| Crystal | Symmetry | Functional | Result |
|---|---|---|---|
| Cu$_2$SO$_4$ (copper(I) sulfate) | Fddd | r²SCAN+rVV10 | percent change of axes for 1 percent of volume (a) 0.67; percent change of axes for 1 percent of volume (b) -0.09; percent change of axes for 1 percent of volume (c) 0.42 |
| Cd$_2$SnGeAs$_4$ | I$\bar{4}$ | r²SCAN+rVV10 | percent change of axes for 1 percent of volume (a) 0.32; percent change of axes for 1 percent of volume (c) 0.35 |
| alumotantite (aluminum tantalate) | - | DFT (r2SCAN) | percent change of axes for 1 percent of volume (a) 0.33; percent change of axes for 1 percent of volume (b) 0.34; percent change of axes for 1 percent of volume (c) 0.33 |
| SrIrO$_4$ | C2/c | DFT (r2SCAN) | percent change of axes for 1 percent of volume (a) 0.46; percent change of axes for 1 percent of volume (b) 0.03; percent change of axes for 1 percent of volume (c) 0.49 |